DFT results

| crystal | system | theory | number of singly occupied orbitals in the +1 charge state | number of singly occupied orbitals in the -1 charge state |
|---|---|---|---|---|
| 2H-MoSe2 | molybdenum vacancy | r2SCAN+rVV10 with HSE06 band edges | 3 | 3 |